DFT results

PET-MAD-S 1.6 (machine-learned potential) predicts that a C dopant on a N site in WC-type NbN in P-6m2 (site fraction 1/18) has a ΔE_sub of 1.5 eV.

GGA-PBEsol gives a (0 0 1) slab of MgPb intermetallic in Pmma (16.0 Å slab) a density of states N(E) averaged over approximately E_F ± 0.2 eV of 0.477 states/eV per atom.

DFT-LDA gives WNbN2I2 in Cm a lowest zone-center optical phonon frequency (negative if imaginary) of 74.49 cm^-1.

GGA-PBEsol gives a (1 0 0) slab of Ag3Sn intermetallic in Pmmn (9.6 Å slab) a surface energy of 0.8 J/m².

LAK gives a neutral missing Ge atom (site 3 of 3) in Ge3Si11 in Cm (calculated in a cell of 56 atoms) a cell spin magnetic moment of 0.000 μB and a largest local magnetic moment (spin contribution) of 0.000 μB.

DFT-LDA predicts that a (11-20) slab of RuNiAl4 intermetallic in R-3m (8.1 Å slab) has an E_vac − E_F of 4.7 eV.

GGA-PBEsol predicts that a sheet of ordered W0.5Mo0.5O3 in Pmc21 (2-layer stack) (remark: doubtful) has a valence band maximum below the vacuum level of 8.8 eV.

SCAN gives AlGaP2 in P-4m2 a highest Gamma-point phonon wavenumber of the calculated cell of 439.2 cm^-1 and a ΔE_mix vs. F-43m AlP and F-43m GaP of 2.627 meV/atom.

GGA-PBE predicts that a C dopant on an O site (site 1 of 3) in barium aluminum oxide BaAl5O9 in P63/mmc (site fraction 1/18) has a density of states N(E) averaged over approximately E_F ± 0.4 eV of 0.384 states/eV per atom.

r²SCAN predicts that a neutral missing N atom (site 3 of 4) in titanium niobium nitride Ti2NbN3 in P-1 (calculated in a cell of 24 atoms) has a density of states N(E) averaged over approximately E_F ± 0.4 eV of 0.412 states/eV per atom.

r²SCAN+D3(BJ) predicts that a N dopant on an O site (site 5 of 6) in magnesium cadmium zinc oxide MgCdZnO3 in P3m1 (site fraction 1/18) has a ΔE_sub of 5.0 eV.

WC predicts that a Bi dopant on a Si site in ZnCu2SiSe4 in I-4 (site fraction 1/4) (remark: doubtful: it includes the strain energy of another functional's geometry) has a ΔE_sub of 1.4 eV.

GGA-PBE gives the (001) surface of HfTiO4 in P2/c (5.1 Å film) an electron affinity (EA) of 3.2 eV.

GGA-PBEsol predicts that the (0001) surface of β-Si3N4 in P63/m (5.9 Å film) has an electron affinity (EA) of 3.9 eV. In experiments on Si3N4 (amorphous), the electron affinity is 2 eV.

GGA-PBEsol gives Ca substituting for Sr in cubic SrF2 in Fm-3m (1 in 8) a lattice parameter a of 5.716 Å, an average bond length at the dopant site (8 nearest neighbors) of 2.408 Å and a ΔV_atom/V_atom of -2.060 %.

r²SCAN predicts that the (010) surface of GaAl2As3 in Imm2 (6.1 Å film) has a surface energy of 0.9 J/m².

PW91 predicts that hexagonal close-packed Li has a density of states N(E) averaged over approximately E_F ± 0.4 eV of 0.463 states/eV per atom.

PW91 predicts that a Sc dopant on a Hf site in cubic Laves phase Zn2Hf (site fraction 1/8) has a density of states N(E) averaged over approximately E_F ± 0.4 eV of 0.898 states/eV per atom.

PBE+D3(BJ) predicts that a sheet of VWS3Te in Pmn21 (layer count 1) (remark: doubtful) has an E_vac − E_F of 5.7 eV.

r²SCAN predicts that Sn2GeSi9 in P31m has an empirically predicted hardness H_V of 8.534 GPa, a longitudinal sound velocity v_l (polycrystalline) of 6.731 km/s, a polycrystalline shear wave velocity of 4.041 km/s and a Debye temperature Θ_D from the average sound velocity of 471.4 K.

PBE+D3(BJ) predicts that a sheet of PtSSe in P21/m (2 layers) has a valence band maximum below the vacuum level of 5.1 eV.

r²SCAN predicts that a (11-20) slab of ordered AlP0.5Sb0.5 in R3m (4.1 Å slab) has a valence band maximum below the vacuum level of 5.8 eV.

GGA-PBEsol gives a (11-20) slab of NiFe intermetallic in R-3m (8.7 Å slab) a nearest-neighbor distance averaged over all atoms of 2.404 Å, a geometric slab thickness excluding atomic radii of 7.351 Å and a shortest nearest-neighbor distance of 2.369 Å.

GGA-PBEsol gives ordered Ba0.5Sr0.5TiO3 in Cm a lattice parameter a of 5.578 Å, a unit cell dimension b of 5.569 Å and a c-axis length of 7.874 Å.

vdW-DF-cx predicts that a sheet of indium iodide InI has an electron affinity (EA) of 2.8 eV.

PBE+D3(BJ) predicts that a sheet of Pt3S2Se4 in C2/m (2 layers) has a nearest-neighbor distance averaged over all atoms of 2.450 Å, a distance between the outermost atomic planes of 7.639 Å and a mean interlayer d-spacing of 4.961 Å.

PBE+D3+U gives Zn2Cd4SeSTe4 in C2 (remark: doubtful: it includes the strain energy of another functional's geometry) a ΔE_mix vs. Imm2 Cd2ZnSTe2 and Imm2 Cd2ZnSeTe2 of -0.624 meV/atom.

GGA-PBE predicts that the yttrium scandium niobium oxide YScNb2O8 in P2 has a directional harmonic mean hole mass ⟨1/m_h*⟩⁻¹ of 2.430 m₀.

GGA-PBE predicts that the strontium nickel arsenide SrNi2As2 in I4/mmm (with +1.2% equibiaxial strain parallel to (001) in the ordered crystal's frame) has a density of states N(E) averaged over approximately E_F ± 0.4 eV of 0.627 states/eV per atom.

rSCAN predicts that a sheet of ZrSSe in P3m1 (1 layer) has a computed minimum direct band gap of 1.520 eV.

r²SCAN predicts that a (0 1 0) slab of CoNiCuAl3 intermetallic in Amm2 (8.2 Å slab) has a nearest-neighbor distance averaged over all atoms of 2.442 Å, a geometric slab thickness excluding atomic radii of 6.446 Å and a shortest nearest-neighbor distance of 2.372 Å.

GGA-PBE gives a Sb dopant on a Mn site in magnesium manganese telluride Mg3MnTe4 in P-4m2 (site fraction 1/4) a lattice parameter a of 4.638 Å, a c-axis length of 12.75 Å, an average bond length at the dopant site (4 nearest neighbors) of 3.040 Å and a ΔV_atom/V_atom of 2.153 %.